Computed values

OsO2Cl2, I substituting for Cl in a sheet, 1 in 8 / DFT (r2SCAN) / spin polarization near the Fermi level: -6.96 %